{"compound": "4H-SiC", "space_group": "#186", "system": "defect pair of C-site N and Si-site Be (NC–BeSi), 4H polytype, charge 0, spin 1/2, on the hexagonal site of C and the hexagonal site of Si, about Cs symmetry, nucleus: Be with 2 C at 1.81 to 1.82 Å and 1 N at 1.89 Å, part of the defect, 2.22 Å from the atom with the most spin", "method": "DD-PBE0 on HSE06 geometries", "A_iso(⁹Be) [MHz]": 3.04, "⁹Be dipolar HFC constant A_dip (A∥ = A_iso + 2A_dip) [MHz]": -1.53, "net spin within the atom's Voronoi cell [electrons]": 0.062}